Relaxed structures from a DFT study of Cl substituting for Al at the coincidence interface of Al-terminated θ-CuAl2(001) with N-terminated WC-type TaN(0001)

They can include metastable forms and reference structures, such as a clean host or a free molecule. Learned potentials proposed many of the starting structures, and made any amorphous part.

A periodic cell (Al69ClCu35N60Ta45), relaxed in r2SCAN with the first 48 atoms held:
210
Lattice="6.0007 6.0007 0 -12.0015 6.0007 0 1.5852 -1.3009 23.6396" pbc="T T T"
Al -7.888 7.92 0.048
Al -6.101 5.564 0.121
Cu -2.649 1.955 0.207
Cu -4.348 3.861 0.344
Cu -5.014 10.534 0.313
Cu 1.982 3.506 0.373
Ta 2.414 3.296 19.545
Ta -8.792 6.501 19.523
Ta 0.441 1.294 19.583
Ta -2.379 2.1 19.61
Ta -5.167 2.895 19.628
Ta -8.007 3.704 19.608
Ta -0.363 4.107 19.622
Ta 4.445 5.267 19.611
Ta -6.003 5.741 19.588
Ta 1.62 6.073 19.624
Ta -3.972 7.672 19.572
Ta -6.811 8.509 19.629
Ta -4.737 10.483 19.587
Ta -3.17 4.881 19.679
Ta -1.151 6.881 19.659
N 3.539 2.09 20.931
N -4.884 4.519 20.934
N -5.588 7.357 20.91
N 1.65 0.088 20.95
N -1.157 0.886 21.026
N -3.944 1.644 20.988
N 0.851 2.896 20.973
N -1.916 3.66 20.967
N 5.71 4.121 21.015
N 2.834 4.846 21.013
N -7.643 5.353 20.952
N 0.045 5.705 20.963
N -2.757 6.54 20.968
N -3.585 9.213 20.992
N -0.752 8.518 21.182
Al 0.135 -0.305 21.998
Al -0.708 2.571 22.012
Al -6.489 4.3 21.966
Al 3.184 6.413 22.008
Al -2.411 8.03 22.04
Al -5.239 8.851 21.987
Al 2.431 3.262 22.124
Cu -4.394 6.072 22.137
Al -8.789 6.513 22.086
Al 0.871 7.958 22.419
Cu -2.256 4.601 22.759
Al 0.235 5.35 22.809
Cu -0.263 2.574 0.216
Cu 0.592 7.695 0.597
Cu 4.319 4.427 0.684
Cu -1.953 4.67 0.656
Cu -8.529 5.189 0.688
Cu -5.377 7.983 0.711
Al -10.385 6.829 1.026
Al 2.283 5.908 1.404
Al -3.257 8.941 1.624
Al -3.898 6.048 1.673
Al -1.091 0.739 1.839
Al -1.283 6.925 2.007
Al 0.166 4.21 2.132
Al -5.955 3.789 2.202
Al -3.104 2.742 2.312
Al -7.17 6.753 2.285
Al -8.912 8.742 2.407
Al -6.007 9.865 2.385
Cu 0.828 1.887 3.09
Cu -8.089 4.627 3.082
Cu -2.129 4.847 3.095
Cu 0.843 7.587 3.118
Cu -5.073 7.706 3.139
Cu 3.912 4.847 3.215
Al -1.16 2.731 4.338
Al -9.224 6.721 4.28
Al -3.09 6.813 4.344
Al -4.15 9.831 4.297
Al -4.262 3.802 4.42
Al -6.089 5.659 4.446
Al 5.938 5.779 4.396
Al 2.892 6.773 4.372
Al -1.183 8.671 4.422
Al -0.11 5.711 4.485
Al -7.242 8.661 4.529
Al 1.805 3.817 4.556
Cu -8.165 4.796 5.49
Cu -2.168 4.787 5.481
Cu -5.145 7.752 5.504
Cu 0.818 7.711 5.627
Cu 0.852 1.743 5.706
Cu 3.911 4.761 5.697
Al -3.163 8.801 6.529
Al -1.295 0.907 6.617
Al -3.148 2.799 6.551
Al -4.209 5.663 6.64
Al -6.193 3.771 6.741
Al -0.165 3.85 6.676
Al 1.824 5.645 6.747
Al -10.134 5.707 6.724
Al 2.97 2.69 6.844
Al -7.136 6.783 6.758
Al -1.309 6.81 6.811
Al -6.069 9.735 6.789
Cu -2.091 4.654 7.933
Cu -4.997 7.697 7.938
Cu -8.191 4.734 7.988
Al 0.735 1.868 8.248
Al 0.932 7.674 8.185
Al 3.959 4.888 8.293
Cu -4.299 3.921 8.583
Cu -2.66 8.39 8.8
Al -4.495 10.033 8.94
Al -2.337 2.106 8.965
Al -8.684 6.89 9.047
Al -6.091 5.715 9.113
Al -3.41 6.206 9.168
Cu -6.833 8.79 9.233
Cu -6.544 3.243 9.261
Cu 2.466 3.236 9.341
Cu -0.191 3.947 9.285
Cu 1.935 5.85 9.325
Cu -0.919 6.527 9.316
Cl 0.175 0.381 9.923
Al 0.498 7.26 11.245
Al -2.267 8.008 11.2
Al 2.03 1.636 11.318
Al -0.894 2.539 11.328
Al 4.064 3.663 11.301
Al 1.247 4.454 11.254
Al -9.251 4.947 11.261
Al -1.534 5.222 11.292
Al -7.16 6.906 11.275
Al -5.246 9.014 11.287
Al -6.303 4.107 11.391
Al -4.397 6.032 11.427
Al 3.164 6.6 11.351
N 0.829 2.852 12.311
N 2.854 4.87 12.32
N -7.585 5.279 12.323
N -5.558 7.32 12.321
N -3.539 9.26 12.269
N -1.269 0.975 12.387
N -1.931 3.732 12.416
N -4.822 4.537 12.45
N 0.052 5.672 12.379
N -10.292 6.1 12.417
N -2.745 6.489 12.366
N 1.977 7.648 12.412
N -8.357 8.073 12.364
N -0.758 8.465 12.353
N -6.396 10.046 12.407
Ta 0.411 1.272 13.762
Ta -2.406 2.121 13.797
Ta -5.161 2.889 13.799
Ta 2.431 3.283 13.808
Ta -0.362 4.087 13.83
Ta -3.171 4.88 13.804
Ta 4.442 5.306 13.764
Ta -5.981 5.7 13.838
Ta 1.627 6.078 13.83
Ta -8.763 6.484 13.824
Ta -1.164 6.886 13.832
Ta -3.961 7.701 13.809
Ta -6.767 8.492 13.823
Ta -1.977 9.682 13.805
Ta -4.785 10.51 13.768
N 1.62 0.09 15.229
N -1.184 0.898 15.229
N 0.823 2.881 15.239
N 5.627 4.1 15.233
N 2.837 4.894 15.242
N -3.574 9.295 15.24
N -3.985 1.693 15.259
N 3.624 2.1 15.25
N -1.976 3.703 15.261
N -4.775 4.495 15.258
N -7.577 5.28 15.255
N 0.023 5.696 15.272
N -2.772 6.491 15.261
N -5.565 7.301 15.256
N -0.772 8.493 15.259
Ta 0.42 1.289 16.68
Ta -2.375 2.092 16.707
Ta -5.173 2.891 16.719
Ta 2.427 3.294 16.684
Ta -7.968 3.684 16.703
Ta -0.374 4.091 16.715
Ta -3.172 4.89 16.727
Ta 4.43 5.295 16.69
Ta -5.97 5.691 16.708
Ta 1.63 6.093 16.715
Ta -8.775 6.489 16.682
Ta -1.169 6.89 16.729
Ta -3.967 7.687 16.7
Ta -6.771 8.496 16.701
Ta -4.773 10.489 16.684
N 1.612 0.094 18.103
N -1.176 0.89 18.124
N 3.622 2.102 18.104
N 0.82 2.888 18.113
N 5.628 4.097 18.13
N 2.836 4.899 18.126
N -7.58 5.292 18.118
N -5.589 7.309 18.119
N -3.572 9.292 18.121
N -3.978 1.699 18.15
N -1.982 3.697 18.157
N -4.777 4.497 18.158
N 0.025 5.699 18.153
N -2.764 6.478 18.158
N -0.773 8.498 18.154

A periodic cell (Al69ClCu35N60Ta45), relaxed in r2SCAN with the first 48 atoms held:
210
Lattice="6.0007 6.0007 0 -12.0015 6.0007 0 1.5852 -1.3009 23.6396" pbc="T T T"
Al -7.888 7.92 0.048
Al -6.101 5.564 0.121
Cu -2.649 1.955 0.207
Cu -4.348 3.861 0.344
Cu -5.014 10.534 0.313
Cu 1.982 3.506 0.373
Ta 2.414 3.296 19.545
Ta -8.792 6.501 19.523
Ta 0.441 1.294 19.583
Ta -2.379 2.1 19.61
Ta -5.167 2.895 19.628
Ta -8.007 3.704 19.608
Ta -0.363 4.107 19.622
Ta 4.445 5.267 19.611
Ta -6.003 5.741 19.588
Ta 1.62 6.073 19.624
Ta -3.972 7.672 19.572
Ta -6.811 8.509 19.629
Ta -4.737 10.483 19.587
Ta -3.17 4.881 19.679
Ta -1.151 6.881 19.659
N 3.539 2.09 20.931
N -4.884 4.519 20.934
N -5.588 7.357 20.91
N 1.65 0.088 20.95
N -1.157 0.886 21.026
N -3.944 1.644 20.988
N 0.851 2.896 20.973
N -1.916 3.66 20.967
N 5.71 4.121 21.015
N 2.834 4.846 21.013
N -7.643 5.353 20.952
N 0.045 5.705 20.963
N -2.757 6.54 20.968
N -3.585 9.213 20.992
N -0.752 8.518 21.182
Al 0.135 -0.305 21.998
Al -0.708 2.571 22.012
Al -6.489 4.3 21.966
Al 3.184 6.413 22.008
Al -2.411 8.03 22.04
Al -5.239 8.851 21.987
Al 2.431 3.262 22.124
Cu -4.394 6.072 22.137
Al -8.789 6.513 22.086
Al 0.871 7.958 22.419
Cu -2.256 4.601 22.759
Al 0.235 5.35 22.809
Cu -0.265 2.595 0.239
Cu 0.569 7.707 0.595
Cu 4.339 4.4 0.688
Cu -1.97 4.686 0.656
Cu -8.52 5.163 0.696
Cu -5.39 7.988 0.727
Al -10.361 6.825 1.008
Al 2.292 5.926 1.384
Al -3.916 6.046 1.698
Al -3.277 8.941 1.65
Al -1.075 0.717 1.779
Al -1.304 6.944 2.033
Al 0.148 4.28 2.123
Al -3.102 2.745 2.323
Al -5.916 3.806 2.252
Al -7.168 6.739 2.292
Al -8.89 8.749 2.404
Al -5.983 9.889 2.416
Cu 0.809 1.938 3.005
Cu -8.095 4.62 3.103
Cu -2.129 4.856 3.107
Cu 0.843 7.562 3.112
Cu 3.906 4.872 3.181
Cu -5.091 7.71 3.168
Al -9.244 6.717 4.224
Al -1.167 2.752 4.34
Al 5.909 5.803 4.402
Al -3.099 6.816 4.367
Al 2.906 6.797 4.405
Al -1.198 8.667 4.436
Al -4.156 9.811 4.375
Al -4.225 3.777 4.486
Al -6.079 5.664 4.477
Al -0.106 5.704 4.541
Al -7.277 8.66 4.538
Al 1.788 3.873 4.556
Cu 0.856 1.776 5.55
Cu -8.202 4.806 5.504
Cu -2.163 4.781 5.507
Cu -5.149 7.8 5.538
Cu 3.888 4.779 5.638
Cu 0.835 7.724 5.621
Al -4.21 5.728 6.642
Al -3.052 2.751 6.674
Al -6.238 3.811 6.718
Al -10.211 5.824 6.684
Al -3.167 8.806 6.739
Al -1.167 0.83 6.752
Al -0.173 3.661 6.798
Al 1.949 5.658 6.844
Al -1.267 6.818 6.772
Al -7.22 6.856 6.751
Al -6.192 9.789 6.786
Al 2.818 2.782 6.881
Cu -2.09 4.771 7.945
Cu -8.268 4.798 7.956
Cu -5.104 7.796 7.959
Al 0.914 7.724 8.156
Cu -4.448 4.082 8.498
Al 4.171 5.157 8.85
Al 0.461 1.544 8.875
Al -4.942 10.617 8.95
Al -8.867 6.874 9.022
Al -6.174 5.77 9.077
Al -3.376 6.463 9.092
Cu -6.755 3.21 9.191
Cu -6.993 8.728 9.158
Cu 2.426 3.252 9.295
Cu -0.117 4.021 9.275
Cu 1.735 5.768 9.307
Cu -0.916 6.574 9.319
Cu -3.244 8.926 9.279
Cl -2.619 2.381 9.903
Al 4.009 3.687 11.236
Al -9.173 4.875 11.163
Al 5.972 5.751 11.184
Al -7.181 6.917 11.233
Al -2.23 7.979 11.211
Al -5.158 8.906 11.161
Al 2.013 1.715 11.278
Al -0.796 2.586 11.296
Al -6.306 4.094 11.335
Al 1.251 4.463 11.287
Al -1.509 5.223 11.281
Al 3.138 6.514 11.287
Al 0.506 7.224 11.258
Al -4.382 6.023 11.369
N -1.192 0.91 12.284
N -7.596 5.283 12.298
N -10.385 6.091 12.295
N -5.561 7.32 12.287
N -8.363 8.083 12.335
N -3.567 9.291 12.33
N -6.371 10.105 12.288
N 0.847 2.877 12.377
N -1.891 3.726 12.429
N -4.823 4.534 12.411
N 2.849 4.864 12.372
N 0.052 5.672 12.405
N -2.744 6.478 12.357
N 1.998 7.611 12.422
N -0.745 8.464 12.351
Ta 0.419 1.289 13.8
Ta -2.391 2.11 13.772
Ta -5.152 2.887 13.785
Ta 2.441 3.282 13.823
Ta -0.358 4.09 13.849
Ta -3.167 4.873 13.789
Ta 4.431 5.298 13.798
Ta -5.983 5.701 13.807
Ta 1.634 6.078 13.845
Ta -8.778 6.485 13.786
Ta -1.164 6.886 13.834
Ta -3.965 7.7 13.794
Ta -6.764 8.499 13.786
Ta -1.977 9.687 13.793
Ta -4.775 10.496 13.774
N 1.622 0.088 15.221
N -1.181 0.898 15.236
N -3.975 1.697 15.249
N 3.635 2.089 15.227
N 5.631 4.096 15.225
N -4.776 4.496 15.237
N -7.581 5.288 15.23
N -5.571 7.303 15.232
N -0.769 8.496 15.248
N -3.574 9.295 15.227
N 0.83 2.883 15.251
N -1.978 3.696 15.251
N 2.84 4.891 15.252
N 0.023 5.7 15.28
N -2.775 6.489 15.25
Ta 0.423 1.288 16.689
Ta -2.374 2.093 16.705
Ta -5.173 2.894 16.712
Ta 2.431 3.291 16.691
Ta -7.967 3.685 16.697
Ta -0.375 4.092 16.721
Ta -3.173 4.891 16.72
Ta 4.434 5.293 16.699
Ta -5.971 5.692 16.695
Ta 1.631 6.095 16.721
Ta -8.772 6.487 16.672
Ta -1.17 6.893 16.727
Ta -3.968 7.686 16.694
Ta -6.768 8.494 16.691
Ta -4.771 10.488 16.684
N 1.616 0.093 18.1
N -1.176 0.891 18.124
N -3.977 1.701 18.147
N 3.625 2.099 18.098
N 0.821 2.889 18.114
N 5.63 4.094 18.127
N 2.837 4.898 18.127
N -7.579 5.293 18.11
N -5.589 7.308 18.112
N -0.772 8.5 18.149
N -3.571 9.29 18.115
N -1.983 3.697 18.154
N -4.778 4.498 18.151
N 0.024 5.701 18.153
N -2.766 6.478 18.153

A periodic cell (Al69ClCu35N60Ta45), relaxed in r2SCAN with the first 48 atoms held:
210
Lattice="6.0007 6.0007 0 -12.0015 6.0007 0 1.5852 -1.3009 23.6396" pbc="T T T"
Al -7.888 7.92 0.048
Al -6.101 5.564 0.121
Cu -2.649 1.955 0.207
Cu -4.348 3.861 0.344
Cu -5.014 10.534 0.313
Cu 1.982 3.506 0.373
Ta 2.414 3.296 19.545
Ta -8.792 6.501 19.523
Ta 0.441 1.294 19.583
Ta -2.379 2.1 19.61
Ta -5.167 2.895 19.628
Ta -8.007 3.704 19.608
Ta -0.363 4.107 19.622
Ta 4.445 5.267 19.611
Ta -6.003 5.741 19.588
Ta 1.62 6.073 19.624
Ta -3.972 7.672 19.572
Ta -6.811 8.509 19.629
Ta -4.737 10.483 19.587
Ta -3.17 4.881 19.679
Ta -1.151 6.881 19.659
N 3.539 2.09 20.931
N -4.884 4.519 20.934
N -5.588 7.357 20.91
N 1.65 0.088 20.95
N -1.157 0.886 21.026
N -3.944 1.644 20.988
N 0.851 2.896 20.973
N -1.916 3.66 20.967
N 5.71 4.121 21.015
N 2.834 4.846 21.013
N -7.643 5.353 20.952
N 0.045 5.705 20.963
N -2.757 6.54 20.968
N -3.585 9.213 20.992
N -0.752 8.518 21.182
Al 0.135 -0.305 21.998
Al -0.708 2.571 22.012
Al -6.489 4.3 21.966
Al 3.184 6.413 22.008
Al -2.411 8.03 22.04
Al -5.239 8.851 21.987
Al 2.431 3.262 22.124
Cu -4.394 6.072 22.137
Al -8.789 6.513 22.086
Al 0.871 7.958 22.419
Cu -2.256 4.601 22.759
Al 0.235 5.35 22.809
Cu -0.269 2.616 0.233
Cu 0.596 7.694 0.598
Cu 4.345 4.407 0.678
Cu -1.97 4.699 0.655
Cu -8.518 5.202 0.691
Cu -5.367 7.999 0.71
Al -10.362 6.838 1.003
Al 2.321 5.934 1.408
Al -3.252 8.967 1.616
Al -3.904 6.053 1.695
Al -1.05 0.715 1.756
Al -1.289 6.987 2.034
Al 0.156 4.34 2.078
Al -5.918 3.81 2.224
Al -3.069 2.775 2.312
Al -7.129 6.788 2.285
Al -8.862 8.787 2.382
Al -5.965 9.906 2.409
Cu 0.82 1.995 2.976
Cu -8.06 4.658 3.074
Cu -2.103 4.898 3.112
Cu 0.867 7.623 3.128
Cu -5.038 7.744 3.144
Cu 3.939 4.896 3.195
Al -9.211 6.763 4.163
Al -1.168 2.793 4.326
Al -4.104 9.858 4.338
Al -4.217 3.849 4.426
Al -6.018 5.725 4.443
Al 5.94 5.813 4.397
Al 2.917 6.803 4.393
Al -3.067 6.855 4.393
Al -1.149 8.715 4.447
Al 1.831 3.943 4.486
Al -0.085 5.751 4.524
Al -7.254 8.712 4.537
Cu 0.818 1.832 5.491
Cu -2.138 4.82 5.512
Cu -8.13 4.857 5.458
Cu -5.106 7.841 5.521
Cu 0.868 7.759 5.639
Cu 3.926 4.807 5.717
Al -3.077 2.828 6.564
Al -10.073 5.979 6.628
Al -5.898 10.009 6.617
Al -1.189 0.927 6.71
Al -6.143 3.85 6.728
Al -4.178 5.75 6.688
Al -7.146 6.861 6.701
Al -3.1 8.852 6.699
Al 2.619 2.799 6.804
Al -0.149 3.74 6.788
Al 1.911 5.659 6.832
Al -1.246 6.832 6.798
Cu -8.153 4.852 7.875
Cu -5.066 7.861 7.93
Cu -2.085 4.773 7.995
Al 0.964 7.749 8.165
Cu -7.457 8.922 8.163
Cu -4.286 3.995 8.622
Al 0.49 1.532 8.908
Al 4.198 5.33 8.903
Al -4.673 10.828 8.893
Al -2.279 2.263 8.989
Al -8.795 6.92 8.998
Al -6.085 5.659 9.088
Al -3.361 6.525 9.129
Cu -6.651 3.218 9.197
Cu -3.05 8.997 9.198
Cu 2.364 3.362 9.293
Cu -0.198 3.967 9.309
Cu 1.749 5.87 9.332
Cu -0.888 6.605 9.313
Cl -6.169 8.633 10.109
Al -9.257 4.745 11.249
Al 5.978 5.69 11.232
Al 2.037 1.714 11.26
Al -0.815 2.558 11.301
Al 4.031 3.745 11.289
Al 1.239 4.487 11.286
Al -1.541 5.226 11.269
Al 3.159 6.558 11.286
Al -7.109 6.852 11.338
Al 0.487 7.254 11.268
Al -2.352 8.046 11.292
Al -6.314 4.093 11.373
Al -4.438 6.079 11.419
N -1.187 0.915 12.304
N -7.621 5.253 12.309
N -10.379 6.085 12.282
N -8.348 8.085 12.303
N -0.75 8.454 12.344
N 0.845 2.875 12.352
N -1.912 3.714 12.4
N 5.543 4.192 12.415
N -4.823 4.528 12.432
N 2.827 4.891 12.373
N 0.04 5.673 12.39
N -2.753 6.463 12.356
N 2.003 7.633 12.399
N -3.5 9.257 12.414
N -5.592 7.202 12.465
Ta 0.422 1.29 13.8
Ta -2.394 2.113 13.777
Ta -5.153 2.881 13.792
Ta 2.435 3.283 13.814
Ta -0.364 4.088 13.835
Ta -3.172 4.868 13.793
Ta 4.415 5.312 13.822
Ta 1.626 6.083 13.836
Ta -8.786 6.48 13.788
Ta -1.169 6.878 13.833
Ta -3.986 7.694 13.794
Ta -6.757 8.498 13.77
Ta -1.972 9.673 13.825
Ta -4.787 10.471 13.754
Ta -5.988 5.673 13.857
N 1.616 0.082 15.223
N -1.18 0.906 15.249
N 3.631 2.09 15.229
N 0.825 2.885 15.248
N 5.624 4.095 15.23
N -3.579 9.287 15.239
N -3.975 1.693 15.255
N -1.977 3.693 15.255
N -4.77 4.483 15.261
N 2.825 4.89 15.261
N -7.598 5.286 15.26
N 0.021 5.694 15.278
N -2.776 6.482 15.263
N -5.578 7.294 15.252
N -0.768 8.483 15.264
Ta 0.422 1.287 16.688
Ta -2.374 2.091 16.707
Ta -5.173 2.888 16.718
Ta 2.428 3.289 16.688
Ta -7.971 3.681 16.706
Ta -0.376 4.09 16.718
Ta -3.173 4.887 16.724
Ta 4.43 5.293 16.703
Ta -5.975 5.687 16.709
Ta 1.628 6.092 16.72
Ta -8.778 6.486 16.672
Ta -1.172 6.887 16.728
Ta -3.971 7.681 16.696
Ta -6.773 8.492 16.689
Ta -4.775 10.485 16.681
N 1.613 0.091 18.103
N -1.176 0.891 18.128
N 3.623 2.099 18.101
N 0.82 2.888 18.116
N 5.628 4.093 18.13
N 2.834 4.897 18.13
N -7.583 5.292 18.119
N -5.592 7.308 18.118
N -3.574 9.289 18.12
N -3.977 1.698 18.151
N -1.982 3.696 18.157
N -4.777 4.494 18.159
N 0.024 5.699 18.155
N -2.766 6.476 18.158
N -0.773 8.496 18.156

A periodic cell (Al69ClCu35N60Ta45), relaxed in r2SCAN with the first 48 atoms held:
210
Lattice="6.0007 6.0007 0 -12.0015 6.0007 0 1.5852 -1.3009 23.6396" pbc="T T T"
Al -7.888 7.92 0.048
Al -6.101 5.564 0.121
Cu -2.649 1.955 0.207
Cu -4.348 3.861 0.344
Cu -5.014 10.534 0.313
Cu 1.982 3.506 0.373
Ta 2.414 3.296 19.545
Ta -8.792 6.501 19.523
Ta 0.441 1.294 19.583
Ta -2.379 2.1 19.61
Ta -5.167 2.895 19.628
Ta -8.007 3.704 19.608
Ta -0.363 4.107 19.622
Ta 4.445 5.267 19.611
Ta -6.003 5.741 19.588
Ta 1.62 6.073 19.624
Ta -3.972 7.672 19.572
Ta -6.811 8.509 19.629
Ta -4.737 10.483 19.587
Ta -3.17 4.881 19.679
Ta -1.151 6.881 19.659
N 3.539 2.09 20.931
N -4.884 4.519 20.934
N -5.588 7.357 20.91
N 1.65 0.088 20.95
N -1.157 0.886 21.026
N -3.944 1.644 20.988
N 0.851 2.896 20.973
N -1.916 3.66 20.967
N 5.71 4.121 21.015
N 2.834 4.846 21.013
N -7.643 5.353 20.952
N 0.045 5.705 20.963
N -2.757 6.54 20.968
N -3.585 9.213 20.992
N -0.752 8.518 21.182
Al 0.135 -0.305 21.998
Al -0.708 2.571 22.012
Al -6.489 4.3 21.966
Al 3.184 6.413 22.008
Al -2.411 8.03 22.04
Al -5.239 8.851 21.987
Al 2.431 3.262 22.124
Cu -4.394 6.072 22.137
Al -8.789 6.513 22.086
Al 0.871 7.958 22.419
Cu -2.256 4.601 22.759
Al 0.235 5.35 22.809
Cu -0.266 2.592 0.228
Cu -1.967 4.69 0.648
Cu 0.585 7.699 0.598
Cu 4.336 4.396 0.688
Cu -8.516 5.151 0.694
Cu -5.384 7.982 0.729
Al -10.358 6.82 1.005
Al 2.293 5.925 1.388
Al -3.915 6.041 1.7
Al -3.269 8.926 1.653
Al -1.065 0.702 1.759
Al -1.292 6.942 2.025
Al 0.156 4.274 2.103
Al -5.966 3.798 2.212
Al -3.094 2.739 2.318
Al -7.172 6.735 2.291
Al -8.89 8.739 2.399
Al -5.979 9.877 2.409
Cu 0.811 1.928 3.004
Cu -8.118 4.621 3.106
Cu -2.12 4.853 3.087
Cu 0.843 7.598 3.128
Cu 3.91 4.859 3.183
Cu -5.094 7.703 3.172
Al -9.235 6.725 4.245
Al -1.163 2.741 4.325
Al -4.263 3.82 4.424
Al 5.918 5.784 4.386
Al -3.108 6.813 4.365
Al 2.897 6.768 4.383
Al -1.2 8.667 4.427
Al -4.161 9.784 4.38
Al 1.8 3.862 4.537
Al -6.103 5.675 4.478
Al -0.098 5.706 4.51
Al -7.27 8.666 4.542
Cu 0.835 1.769 5.547
Cu -8.217 4.786 5.5
Cu -2.163 4.772 5.468
Cu 0.84 7.728 5.626
Cu -5.151 7.794 5.56
Cu 3.893 4.784 5.659
Al -3.063 2.747 6.535
Al -4.211 5.74 6.637
Al -1.164 0.826 6.713
Al -6.257 3.817 6.715
Al -10.241 5.825 6.675
Al -7.254 6.854 6.727
Al -0.1 3.7 6.762
Al 1.917 5.621 6.831
Al -1.24 6.791 6.757
Al -3.157 8.769 6.77
Al -6.182 9.765 6.789
Al 2.804 2.771 6.87
Cu -2.049 4.7 7.885
Cu -8.342 4.792 7.928
Cu -5.107 7.739 8.019
Al 0.931 7.716 8.159
Cu -4.424 3.964 8.352
Al 4.174 5.11 8.813
Al 0.507 1.5 8.888
Al -2.278 2.042 8.936
Al -3.047 6.778 8.9
Al -5.006 10.686 8.947
Al -6.3 5.724 8.999
Al -8.851 6.9 9.02
Cu -6.8 3.204 9.201
Cu -7.001 8.723 9.17
Cu 2.356 3.297 9.28
Cu -0.233 3.897 9.293
Cu 1.852 5.859 9.325
Cu -0.725 6.434 9.339
Cu -3.327 9.062 9.389
Cl -3.705 5.018 10.238
Al 4.013 3.682 11.245
Al -9.162 4.888 11.194
Al 5.983 5.741 11.219
Al -5.153 8.831 11.218
Al 2.008 1.716 11.283
Al -0.844 2.571 11.292
Al 1.215 4.49 11.271
Al 3.154 6.551 11.295
Al -7.125 6.917 11.271
Al 0.487 7.257 11.307
Al -2.292 7.999 11.3
Al -6.217 4.172 11.375
Al -1.612 5.257 11.352
N -1.185 0.905 12.293
N 2.847 4.873 12.348
N -7.593 5.292 12.298
N -10.378 6.086 12.297
N -8.381 8.089 12.332
N -0.739 8.487 12.334
N -3.564 9.298 12.346
N -6.37 10.115 12.291
N 0.831 2.879 12.356
N -1.907 3.705 12.424
N 0.055 5.666 12.402
N -2.674 6.507 12.426
N -5.626 7.367 12.366
N 2.01 7.633 12.405
N -4.842 4.483 12.559
Ta 0.418 1.293 13.802
Ta -2.394 2.116 13.785
Ta -5.159 2.887 13.82
Ta 2.432 3.288 13.813
Ta -7.977 3.693 13.804
Ta -0.363 4.088 13.843
Ta -3.194 4.892 13.766
Ta 4.428 5.301 13.8
Ta -5.966 5.71 13.792
Ta 1.637 6.078 13.838
Ta -8.78 6.49 13.791
Ta -1.155 6.89 13.847
Ta -3.97 7.675 13.763
Ta -6.777 8.51 13.794
Ta -4.773 10.494 13.783
N 1.619 0.091 15.228
N -1.18 0.898 15.242
N 3.625 2.094 15.234
N 5.629 4.104 15.236
N -7.58 5.297 15.24
N -5.574 7.309 15.234
N -3.577 9.292 15.231
N -3.969 1.691 15.265
N 0.827 2.885 15.252
N -1.98 3.697 15.26
N -4.779 4.498 15.261
N 2.837 4.892 15.253
N 0.029 5.693 15.285
N -2.774 6.493 15.254
N -0.777 8.502 15.273
Ta 0.423 1.289 16.69
Ta -2.373 2.094 16.707
Ta -5.174 2.894 16.722
Ta 2.429 3.292 16.689
Ta -7.969 3.688 16.698
Ta -0.377 4.093 16.719
Ta -3.174 4.892 16.717
Ta 4.433 5.294 16.7
Ta -5.972 5.695 16.694
Ta 1.631 6.095 16.721
Ta -8.774 6.489 16.672
Ta -1.171 6.893 16.73
Ta -3.97 7.687 16.686
Ta -6.771 8.496 16.691
Ta -4.771 10.488 16.685
N 1.615 0.093 18.104
N -1.176 0.891 18.128
N 3.624 2.101 18.101
N 0.821 2.89 18.116
N 5.629 4.095 18.131
N 2.837 4.898 18.129
N -7.58 5.295 18.115
N -5.59 7.31 18.114
N -3.572 9.29 18.119
N -3.977 1.699 18.152
N -1.983 3.698 18.157
N -4.777 4.5 18.157
N 0.025 5.7 18.156
N -2.767 6.479 18.156
N -0.774 8.5 18.157
